Computed values

Q: What does DFT-PBEsol give for TiAl [R$\bar{3}$m, no. 166]?
A: The computed band gap is 0.00 eV.
In the lab, TiAl (phase not stated) shows a band gap of 0 eV (metallic, no gap).

Task: estimate the HSE06@PBE result for ordered Mg$_{0.25}$Cd$_{0.25}$Zn$_{0.5}$O [P3m1, no. 156] (biaxially strained by -2.25% in the (0001) plane).
Answer: computed band gap 1.87 eV

Task: estimate the revTPSS result for Sr2TiSnO6 [Fm-3m] (-1% biaxial strain in the (001) plane).
Answer: computed band gap 3.34 eV

Q: What does DFT-r2SCAN give for MoVS$_3$Se [P3m1, no. 156]?
A: The computed band gap is 0.00 eV.

Q: What does HSE06@PBE give for S [P3$_1$21, no. 152] (biaxially strained by +1.6% in the (11$\bar{2}$0) plane)?
A: The computed band gap is 2.59 eV.
Experiment gives unstrained S (Fddd) a band gap of 2.5 eV.

Task: estimate the PBE+D3(BJ) result for Mo4S4Se3Te [P3m1] (+0.75% biaxial strain in the (0001) plane).
Answer: computed band gap 0.00 eV

Task: estimate the DFT (LDA) result for FeTaTe$_4$ [P2/m, no. 10].
Answer: computed band gap 0.00 eV

Q: What does PBE0 give for LiCoO2 [P63mc]?
A: The computed band gap is 4.88 eV.

Task: estimate the WC result for SiSn [Cm].
Answer: computed band gap 0.00 eV

Q: What does DFT-HSE06 give for BaPbTi$_2$O$_6$ [P4mm, no. 99] (in the unit cell of SrPbTi$_2$O$_6$)?
A: The computed band gap is 2.65 eV.

Task: estimate the MS2 result for ordered InGa$_{0.5}$Al$_{0.5}$O$_3$ [R3, no. 146].
Answer: computed band gap 2.40 eV

Task: estimate the rSCAN result for GaBNP [P3m1, no. 156] (in the unit cell of AlBNP).
Answer: computed band gap 0.90 eV

Task: estimate the PW91 result for Ru6Ge2Si [P-6].
Answer: computed band gap 0.00 eV

Task: estimate the DFT-PBE result for ordered PbZr$_{0.5}$Ti$_{0.5}$O$_3$ [P4/mmm, no. 123].
Answer: computed band gap 2.29 eV

Q: What does HSE06@PBE give for HfSnS3O [Cm]?
A: The computed band gap is 1.31 eV.

Task: estimate the PBE0@PBE result for Ga$_2$AlP$_3$ [Cm, no. 8] (Cm configuration, 44% heteroatomic pairs).
Answer: computed band gap 2.83 eV